formula, space group, system, method, result
Cd2SnSe2Te, P3m1, -, PBE, unit cell dimension a 4.227 Å; lattice constant c 10.30 Å; ρ 6.553 g/cc; avg. NN distance r_NN 2.938 Å; shortest center-to-vertex distance in the Sn coordination polyhedron 3.023 Å; maximum distance from Sn to its first-shell neighbors 3.119 Å
Hf2Ti2C3N, "R-3m, rhombohedral", under biaxial strain of +2% in the (0001) plane, PBEsol, unit cell dimension a 3.211 Å; lattice constant c 30.19 Å; ρ 9.293 g/cc; avg. NN distance r_NN 2.224 Å; shortest center-to-vertex distance in the Hf coordination polyhedron 2.227 Å; maximum distance from Hf to its first-shell neighbors 2.301 Å